With r2SCAN meta-GGA, we obtain for lutetium-doped ZrO2 in the polar Pca2_1 phase, Lu on 6.25% of cation sites with compensating V_O on 1.56% of O sites (0% biaxially strained (001) film, disorder represented by a single Zr30Lu2O63 SQS, concerted polarization flip along the tetragonal pathway) (remark: not checked against measurements) a ferroelectric switching barrier of 31.4 meV per formula unit, a total energy change on polarization reversal with the dopant configuration frozen of 8.9 meV per formula unit and a c-axis spontaneous polarization, half the polarization change on switching of 47.1 μC/cm2.
Calculations on Be-Ti co-doped wurtzite AlN with 8.33% Be and 8.33% Ti on the cation sites (stress-free, one Al40Be4Ti4N48 SQS, homogeneous ferroelectric reversal along the path through the layered-hexagonal nonpolar reference) with DFT-LDA (remark: not checked against measurements) yield a ferroelectric switching barrier of 123.9 meV per formula unit, a total energy change on polarization reversal with the dopant configuration frozen of -2.8 meV per formula unit and a c-axis spontaneous polarization, half the polarization change on switching of 132.0 μC/cm2.
With HSE06 on r2SCAN+rVV10 geometries, we obtain for Be-Ge co-doped wurtzite GaN with 12.5% Be and 12.5% Ge on the cation sites (stress-free, one Ga36Be6Ge6N48 SQS, homogeneous ferroelectric reversal along the path through the layered-hexagonal nonpolar reference) (remark: not checked against measurements) a ferroelectric switching barrier of 456.1 meV per formula unit.
Calculations on polar Pca2₁ HfO2 with cation-site fractions of 3.12% Sc and 3.12% V (at zero stress, one Hf30ScVO64 SQS realization, spatially uniform switching, roles of polar and spacer layers exchanged) with HSE06 on r2SCAN+rVV10 geometries (remark: not checked against measurements; may be too low, as this method's own top may lie elsewhere; another path to the same state is lower) yield a ferroelectric switching barrier of 28.0 meV per formula unit.
With r2SCAN+rVV10, we obtain for Zn-Si co-doped wurtzite GaN with 16.7% Zn and 16.7% Si on the cation sites ((0001) film, equibiaxial strain -2%, one SQS realization (Ga32Zn8Si8N48), lowest unconstrained path found for polarization switching in 48 f.u.) (remark: not checked against measurements) a ferroelectric switching barrier of 121.2 meV per formula unit.
With GGA-PBEsol, we obtain for polar o-phase (Pca21) HfO2 containing uncompensated O vacancies at a site concentration of 1.56% ((001) film, 0% biaxial strain, Hf32O63 supercell, uniform switching with O crossing the cation planes via Pbcm) (remark: not checked against measurements) a ferroelectric switching barrier of 160.9 meV per formula unit, a total energy change on polarization reversal with the dopant configuration frozen of 0.0 meV per formula unit and a c-axis spontaneous polarization, half the polarization change on switching of 67.1 μC/cm2.
With HSE06 on r2SCAN+rVV10 geometries, we obtain for polar orthorhombic (Pca21) Hf0.25Zr0.75O2 with Ca on 6.25% of the cation sites and compensating vacancies on 3.12% of the O sites (stress-free, one quasi-random Zr23Hf7Ca2O62 cell, uniform polarization reversal with oxygen crossing the cation planes, through Pbcm) (remark: not checked against measurements) a ferroelectric switching barrier of 159.4 meV per formula unit.
Calculations on Ca-Ti co-doped wurtzite Al0.67Sc0.33N with 2.08% Ca and 2.08% Ti on the cation sites (zero stress, single Al30Sc16TiCaN48 SQS, lowest-energy unconstrained switching path found, 48 f.u. reversed) with r2SCAN+rVV10 (remark: not checked against measurements) yield a ferroelectric switching barrier of 65.8 meV per formula unit.